Simulation summary

## 2H-AlN, boron-for-aluminum substitution complexed with a nitrogen interstitial, charge +1, spin 1, about Cs symmetry, nucleus: N with 1 N at 1.27 Å and 2 Al at 1.89 Å, part of the defect, 1.27 Å from the atom with the most spin
r2SCAN on HSE06 geometries results
remark: the ground state is unsure; in a test radical the isotropic part was over 25% off the all-electron value
¹⁴N Fermi contact hyperfine constant: 18.8 MHz
nitrogen-14 anisotropic hyperfine parameter (A∥ − a)/2: 11.5 MHz

## the gas-phase reaction [Li(OMe)]2 → 2 Li(OMe)
a collision-limit estimate on CCSD(T)//PBE0-D3(BJ) results
remark: not checked against measurements
common logarithm of an upper bound on the high-pressure-limit rate constant in s⁻¹ at 400 °C: -1.7

## glassy ZnSnO3, reaction Zn-O + HCl → Zn-Cl + H-O of one molecule with one Zn-O bond, for one 2.01 Å bond chosen for a low-energy transition state, attacked Zn bonded to 4 O, leaving O bonded to 2 Sn and 1 Zn at 98° and 132° to that bond
rev-vdW-DF2 on r2SCAN+rVV10 geometries results
remark: the same calculation in r2SCAN+rVV10 missed its lab check on reaction energies; a learned potential made the glass; other bonds change too; the search is unsure in glasses with a metal; the molecule falls apart with no barrier; includes a lasting rearrangement of the glass
overall reaction energy from the free gas molecule and guest-free glass to the product (negative if downhill): 0.43 eV

## wurtzite AlN co-doped with Sr (4.17% of cation sites) and Ge (4.17% of cation sites), zero stress, single Al44Sr2Ge2N48 SQS, lowest-energy unconstrained switching path found, 48 f.u. reversed
r2SCAN+rVV10 results
cell volume per cation at the saddle point: 21.90 Å3
c/a at the transition state: 1.624
computed energy gap (at the transition state): 3.29 eV